1. Si substituting for Ti at the coincidence interface of C54 TiSi$_2$(001) with N-terminated wurtzite AlN(000-1), one antisite atom per 0.79 nm², matched at 4:9 surface cells, rotated by 0.1°, AlN strained by 2.5% and 1.9%, with a the shortest axis and c the longest: PBEsol (remark: the same calculation in r2SCAN missed its lab check; an idealized interface, with no sites tried inside the AlN; the fracture surfaces are metastable; may depend strongly on the coverage; the conductor would break within itself first) work-of-separation change per antisite atom, Rice–Wang, TiSi$_2$ fracture surface (embrittling if negative) -1.32 eV